According to kinetic Monte Carlo on r2SCAN (VASP), chemisorbed O on 1 ML Pd/Au(111) after dosing 30 L of O$_{2}$ at 200 K has an oxygen coverage θ$_{O}$ of 0.22 ML.
At the kinetic Monte Carlo on the mean of r2SCAN and BEEF-vdW level, chemisorbed O on 1 ML Pt/Ru(0001) after dosing 1000 L of O$_{2}$ at 400 K shows an oxygen coverage θ$_{O}$ of 0.00 ML.
At the kinetic Monte Carlo on r2SCAN (VASP) level, oxygen adsorbed on Pd(111) after dosing 10 L O$_{2}$ at 450 K shows an oxygen coverage θ$_{O}$ of 0.12 ML.
According to kinetic Monte Carlo on BEEF-vdW (VASP, hop ceiling: 3), O/Rh(111) at -2% strain after exposure to 4.7 L of O$_{2}$ at 450 K has an oxygen coverage θ$_{O}$ of 0.34 ML.
At the kinetic Monte Carlo on the mean of r2SCAN and BEEF-vdW level, chemisorbed O on 1 ML Pt/Ir(111) after dosing 3 L of O$_{2}$ at 350 K shows an oxygen coverage θ$_{O}$ of 0.00 ML.
According to kinetic Monte Carlo on BEEF-vdW (VASP), oxygen adsorbed on Ru(0001) after dosing 30 L O$_{2}$ at 400 K has an oxygen coverage θ$_{O}$ of 0.72 ML.
According to kinetic Monte Carlo on the mean of r2SCAN and BEEF-vdW, chemisorbed O on 1 ML Pd/Pt(111) after dosing 1 L of O$_{2}$ at 700 K (remark: a saddle wasn't confirmed) has an oxygen coverage θ$_{O}$ of 0.00 ML.
According to kinetic Monte Carlo on r2SCAN (VASP), oxygen adsorbed on Mo(110) after dosing 3 L O$_{2}$ at 350 K has an oxygen coverage θ$_{O}$ of 0.09 ML.